Simulation summary

With r²SCAN, we obtain for orthorhombic Au$_2$Cu$_3$Ge in Cmmm, No. 65 a formation energy from the elements of 0.03 eV per atom.